Simulation summary

Within r²SCAN, diffusion of copper atoms along the Σ9 coincidence-site-lattice symmetric tilt boundary (221)[1-10] in fcc rhodium (remark: this method missed its lab check) is found to have an energy penalty for substitutional occupancy by Cu relative to its most stable state there of 0.00 eV, an energy of substitutional Cu paired with an Rh-site vacancy, relative to the lowest-energy Cu state there of 1.31 eV and an energy of the Cu interstitial/interstitialcy relative to the lowest-energy Cu configuration there of 0.97 eV.
Within r²SCAN, Cu diffusion in fcc Ir along the Σ3 (111) symmetric tilt grain boundary with tilt axis [1-10] (remark: this method missed its lab check) is found to have an energy penalty for substitutional occupancy by Cu relative to its most stable state there of 0.00 eV and an energy of substitutional Cu paired with an Ir-site vacancy, relative to the lowest-energy Cu state there of 1.40 eV.